Calculated properties

## sphalerite (zinc sulfide), uniaxially strained by +1% along [110]
PBE+D3(BJ) results
theoretical E_gap: 2.13 eV
measured: unstrained ZnS (β, zincblende, F-43m): band gap 3.84 eV

## Tl5CoF8 (R-3m)
PBE+U results
atomic volume: 22.6 Å3/atom

## InGa3Al2N6 (Cm), -1% uniaxial strain along [010]
MACE-MPA-0 (machine-learned potential) results
atomic volume: 11.9 Å3/atom

## Cu2TiZr (Cm, #8)
PBEsol results
net magnetization: 0.04 Bohr magnetons per atom

## MnP2V (P-3m1, #164)
PET-OMat-S (machine-learned potential) results
compression modulus: 146 GPa

## GeO8Si2Sn (Pm, #6)
r2SCAN results
atomic volume: 9.2 Å3/atom

## Al8AsP3Sb4 (R3m, #160), pressurized to 3 GPa
PBEsol results
(V − V_0)/V_0: -4.171 %

## IrRu2Ni (P-6m2)
WC results
near-Fermi-level density of states (DOS, window half-width ≈ 0.2 eV): 1.112 states/eV per atom
average band velocity magnitude at E_F: 3.721 10⁵ m/s

## Ce2FeRuSi2 (P-4m2, #115)
PET-OMat-S (machine-learned potential) results
C44: 12.71 GPa

## Al2GaInSb4 (P-4m2, #115)
PBE results
compression modulus: 45 GPa

## Au4InSn (R3, #146), pressurized to 8 GPa
r2SCAN results
atomic volume: 18.8 Å3/atom

## Pt3NiGe2Si2 (Pm)
SevenNet-l3i5 (machine-learned potential) results
atomic volume: 15.3 Å3/atom